DFT results

Formula & Symmetry & Functional & Density [g/cm³] & Mean distance to the nearest neighbour [Å] & Lattice constant a [Å] & Lattice constant c [Å] \\
\hline
KPtS6I & P-31m & PBEsol & 3.736 & 2.533 & 6.175 & 14.90 \\